With B3LYP-D4/C-PCM, we obtain for the first transition state in the aqueous cleavage of the Si-O bond of Si(OH)3-OH by F⁻ (1 further explicit water, etchant at 1 mol/L, associative path; at this point: Si-F forms) a Si-O bond distance (bond to the leaving group) of 1.670 Å, an imaginary-mode frequency νi (magnitude) of 176 cm-1, a Si···F distance for the bond being formed of 2.259 Å and a forming bond–leaving group bond angle of 177 °. With B3LYP-D4/C-PCM, we obtain for the first intermediate in the aqueous cleavage of the Si-O bond of Si(CH3)2-O in the ring Si(CH3)2O(SiH2O) (a cluster model of a low-k organosilicate) by H3PO4 (3 further explicit waters, etchant at 1 mol/L, associative path; at this point: adduct) a Si-O bond distance (bond to the leaving group) of 1.763 Å. Calculations on the second transition state in the aqueous cleavage of the Si-O bond of Si(CH3)(OH)2-OSiH3 (a cluster model of a low-k organosilicate) by water (6 further explicit waters, in pure water, associative path; at this point: Si-O breaks) with B3LYP-D4/C-PCM yield a Si-O bond distance (bond to the leaving group) of 2.277 Å and an imaginary-mode frequency νi (magnitude) of 172 cm-1.